Calculated properties

Compound & System & Method & Remark & E(+1/0) − EV, with EV of Si [eV] & E(0/-1) − EV, with EV of Si [eV] \\
\hline
near-interfacial Se_Si defect with H incorporated in SiO2-on-Si(001) & 3.7 Å on the silicon side of interface no. 1 & TASK & one site in one model; one charge is only metastable; the same calculation in HSE06 missed its lab check & 1.02 & 1.08 \\